First-principles data

| Compound | Space group | Case | Theory | Remark | Result |
|---|---|---|---|---|---|
| intermetallic MgAg$_2$Ga$_5$ | Pbam, #55 | - | DFT-LDA | - | electronic DOS in a window of about ±0.4 eV centered on the Fermi energy 0.331 states/eV per atom |
| intermetallic Nb$_3$Rh | P4/mmm, #123 | neutral Nb vacancy (next to 8 Nb), 32-atom supercell, Nb-rich conditions | PET-MAD-S 1.6 (machine-learned potential) | - | formation energy E$_f$ 2.16 eV |
| delafossite silver indium oxide | - | substitutional Hf on the In site, on 1 of 7 sublattice sites | PET-OMat-S (machine-learned potential) | - | ΔE$_{sub}$ -5.06 eV |
| TaNb2W8 | C2/m | - | DFT (PBEsol) | - | lowest zone-center optical phonon frequency (negative if imaginary) 106.8 1/cm |
| Sc2WRh9 | P4/mmm | Mo substituting for W, 1 in 4 | DFT-LDA | doubtful: it includes the strain energy of another functional's geometry | ΔE$_{sub}$ 0.15 eV |
| Al2AsN | Cm | - | PET-OMAD-S (machine-learned potential) | - | energy of mixing ΔE$_{mix}$ (reference states: AlN and AlAs, both in space group P63mc) 195.5 meV/atom |
| intermetallic CoNi$_2$Al$_4$ | C2/m, #12 | (100) face, 4.4 Å slab | vdW-DF3-opt2 | - | computed band-gap energy 0.00 eV |
| Cd$_2$HgS$_2$Se | Imm2, #44 | (010) face, 8.4 Å slab | HSE06 hybrid DFT | - | computed E$_g$^dir 1.855 eV |